Within DFT-LDA, a bilayer of SnSSe (Se-Sn-S from the bottom) on SnSSe (S-Sn-Se from the bottom) sliding from AbC AcB to AbC BaC stacking (sites labeled bottom to top, uppercase for anions and lowercase for cations) (remark: the same calculation in r2SCAN+rVV10 missed its lab check) is found to have a Frenkel–Kontorova width of a shear-type domain wall of 2.95 nm.

a bilayer of H-MoSTe (Te-Mo-S from the bottom) on H-MoSTe (S-Mo-Te from the bottom) sliding from AbA BcB to AbA CaC stacking (sites lettered from the bottom, anions in capitals) was studied in DFT-LDA (remark: the same calculation in r2SCAN+rVV10 missed its lab check), where its Frenkel–Kontorova width of a shear-type domain wall equals 3.93 nm.

Within rev-vdW-DF2, a bilayer of MoSSe (Se-Mo-S from the bottom) on MoSSe (S-Mo-Se from the bottom) sliding from AbA BcB to AbA CaC stacking (at +2% biaxial strain, sites lettered from the bottom, anions in capitals) (remark: the same calculation in r2SCAN+rVV10 missed its lab check; sensitive to the choice of valence shells) is found to have a Frenkel–Kontorova width of a shear-type domain wall of 3.63 nm.